CaLa3Mg5 (P-6m2, hexagonal) was studied in DFT (r2SCAN), where its calculated electronic band gap equals 0.00 eV. NaZnBi (P4/nmm, tetragonal) was studied in r2SCAN+rVV10, where its volume equals 25.3 Å³ per atom. Au3Sb4 (P2/m) (no spin) was studied in r2SCAN+rVV10, where its volume equals 25.1 Å³ per atom. CuNiHfO4 (P-1, triclinic) was studied in r2SCAN+U, where its ΔEf equals -2.19 eV per atom.